Simulation summary

1. Ga5P3Sb2 (space group R3m), -0.8% uniaxial strain along [11-20]: DFT (r2SCAN) volume per atom 23 Å³/atom